First-principles data

Compound; System; Theory; Remark; Result
alpha-aluminum oxide; point defect Br(O), N↑ − N↓ equivalent to 1 μB at q = 0 and 0 μB at q = -1; DD-r2SCAN + one-dimensional multiphonon theory with HSE06 coupling; "one charge is never the lowest (negative U); near or past the s-wave limit, so it only shows fast capture; such values missed their lab check badly, and real capture can be far faster"; electron capture cross section by direct multiphonon emission at room temperature for the defect in charge state 0 2.6e-13 cm²
bare Si(100), with buckled dimers (p(2×2)); Cl atom (bonded to Si of the surface) of reacted TaCl5 (split into Cl4Ta (on Si) and Cl (on Si)), coverage 0.85 per nm²; r2SCAN ΔSCF on r2SCAN+rVV10 geometries; "not checked against measurements; other products may be lower"; "chemical shift ΔEb of the Cl 2p3/2 photoelectron line against its mean position for the different Ta-bonded Cl atoms in TaCl5 vapour -1.98 eV; initial-state part of the Cl 2p3/2 shift (relative to Cl bonded to Ta in gaseous TaCl5, the mean over its unlike such atoms) -0.40 eV; final-state (screening) part of the Cl 2p3/2 shift (relative to Cl bonded to Ta in gaseous TaCl5, the mean over its unlike such atoms) -1.58 eV"
Si-F bond scission by H3PO4 in the halogen-etched Si model cluster Si(SiH3)3-F in water; 1 M etchant, 3 more waters treated explicitly, associative channel; ωB97M-V/SMD//B3LYP-D4; this method missed its lab check; "ΔG of the reactant complex vs. separated reactants (25 °C) 19.7 kJ/mol; free energy ΔG of the reaction intermediate referenced to infinitely separated reactants (adduct, 25 °C) 46.8 kJ/mol; ΔG(TS2, Si–F cleavage + H transfer) vs. separated reactants at 25 °C 61.3 kJ/mol; Gibbs energy ΔG of the post-reactive complex relative to the reactants at infinite separation (25 °C) 25.2 kJ/mol"
sublimation Cu2(C8H17N2O)2(s) → Cu2(C8H17N2O)2(g) (C8H17N2O has SMILES COC(=NC(C)C)[N-]C(C)C); P-1 phase, molecular solid, 4 formula units in each primitive cell; PBE0-D4//rev-vdW-DF2; the same calculation in rev-vdW-DF2 missed its lab check on differences between like compounds; "E_sub (no ZPE or thermal corrections) 127.6 kJ/mol; enthalpy of sublimation at 298 K, estimated as the static sublimation energy minus 2RT 122.6 kJ/mol; D4 dispersion contribution to the static sublimation energy 143.0 kJ/mol"